formula & space group & case & theory & result \\
\hline
SnScO$_{2}$ & R$\bar{3}$m & (01$\bar{1}$8) surface plane & r2SCAN+rVV10 & γ$_{surf}$ 0.9 J/m2 \\
Ti3W2O12 & Pbcn & interstitial Cl & the study of a defect (r2SCAN, against HSE06's band edges) & defect formation energy (DFE) with E$_{F}$ at the center of the band gap, under defect-favoring growth conditions 1.58 eV; interstitial E$_{f}$ at E$_{F}$ = E$_{g}$/2 (elemental chemical potential) 0.38 eV \\
RbCu2In9 & P6/mmm & - & r2SCAN+rVV10 & elastic shear modulus 10 GPa; Young's modulus of elasticity 27 GPa \\
stannite Cu2ZnGeS4 & I-42m & - & DFT-r2SCAN & ΔH$_{f}$ -0.6 eV/atom \\